DFT results

hydroxyl-covered monoclinic ZrO<sub>2</sub>(-111) with a bridging OH density of 4.5 × 10¹⁴ cm⁻², surface Zr atom (bonded to 6 O; 1.8 Å below the adsorbate-free surface's top heavy atom) beside intact adsorbed Ti(NMe2)4, surface coverage 0.75 nm⁻²; r2SCAN ΔSCF on r2SCAN+rVV10 geometries (remark: its lab check passed, but had no case like this; a bond of the surface opens; less sure for a transition metal in a compound); Zr 3d5/2 relative binding energy (substrate line set to zero): 0.13 eV; Zr 3d5/2 BE shift from the substrate line (initial-state part only): 0.13 eV; final-state relaxation term in BE(Zr 3d5/2) − BE(substrate Zr 3d5/2): 0.00 eV